DFT results

Crystal & Space group & Method & Remark & Result & experimental value \\
\hline
stannite-type Cu$_{2}$MgSe$_{4}$Sn & - & HSE06 hybrid DFT & - & calculated minimum direct band gap 1.04 eV; calculated E$_{g}$ (with SOC) 0.97 eV; theoretical density 5.01 g/cm^3; E$_{hull}$ (compound itself excluded from the hull) -4 meV atom⁻¹ & density 5.188 g/cm³ (tetragonal, directly measured density) \\
KSe$_{4}$Tb & P4/nbm & HSE06 hybrid DFT & 4f levels left out & calculated minimum direct band gap 2.18 eV & - \\
Al$_{6}$O$_{14}$Sr$_{5}$ & Cmc2$_{1}$ & HSE06 hybrid DFT & - & calculated minimum direct band gap 5.75 eV; calculated E$_{g}$ (with SOC) 5.72 eV; theoretical density 3.93 g/cm^3; E$_{hull}$ (compound itself excluded from the hull) 24 meV atom⁻¹ & - \\
Ag2SiTe2S & Cmc21 & HSE06 hybrid DFT & - & calculated minimum direct band gap 1.62 eV; calculated E$_{g}$ (with SOC) 1.18 eV & - \\